DFT results

Calculations on WMo<sub>3</sub>Mg<sub>4</sub>N<sub>8</sub> [Imm2] with HSE06 hybrid DFT yield a theoretical E<sub>g</sub> (direct) of 2.349 eV. With PBEsol+D3, we obtain for C2MgN2Se2 [P21/c] a theoretical E<sub>g</sub> (direct) of 3.439 eV. With HSE12s, we obtain for Zr2Hf2PtSe10 [P3m1] a theoretical E<sub>g</sub> (direct) of 1.479 eV. With r2SCAN meta-GGA, we obtain for Sr<sub>5</sub>SSe<sub>4</sub> [Immm] (with the lattice vectors of Ba<sub>5</sub>SSe<sub>4</sub>) a theoretical E<sub>g</sub> (direct) of 2.931 eV.